Calculated properties

Sc₃InN₄ (Pmmm) (+1.2% biaxial strain in the (010) plane) was studied in PBEsol on HSE06 bands + spin-orbit coupling, where its directionally averaged electron mobility at 300 K equals 323.1 cm²/Vs, its mean mobility of electrons parallel to the strained plane at T = 300 K equals 436.8 cm²/Vs, its mobility of electrons along the normal to the strained plane at T = 300 K equals 95.75 cm²/Vs, its 300 K hole mobility μp, avg. over crystal directions equals 148.1 cm²/Vs and its average μh in the strain plane at 300 K equals 123.3 cm²/Vs.
CoCrN₂ (P6₃mc) (on the lattice of CoMoN2) was studied in DFT (PBEsol), where its lowest optical phonon frequency at Γ (imaginary shown as negative) equals 87.31 cm-1.